Simulation summary

In the lab, SrMnO3 (cubic perovskite, Pm-3m) shows an ordered moment of 2.6 μB (for Mn). Within DFT-PBEsol, SrMnO3 (strontium manganite) (R-3c, no. 167) (FM spin arrangement) is found to have a density of states within about 0.2 eV of the Fermi level of 0.197 states/eV per atom, a spin polarisation near the Fermi level of 99.64 % and a largest spin moment on one atom of 2.458 μB. intermetallic TiMnFe4 (F-43m, no. 216) was studied in DFT-PBEsol, where its density of states within about 0.2 eV of the Fermi level equals 0.849 states/eV per atom, its spin polarisation near the Fermi level equals 16.41 % and its largest spin moment on one atom equals 3.186 μB. MoAs2 (C2/m) (-2% biaxial strain in the (010) plane) was studied in DFT-r2SCAN, where its density of states within about 0.2 eV of the Fermi level equals 0.350 states/eV per atom, its energy relative to the unstrained cell equals 15.36 meV/atom and its mean in-plane stress, positive in tension equals -7.238 GPa. Within DFT (LDA), NbVBr6 (P-31m) is found to have a density of states within about 0.2 eV of the Fermi level of 0.873 states/eV per atom, a spin polarisation near the Fermi level of 13.14 % and a largest spin moment on one atom of 1.747 μB.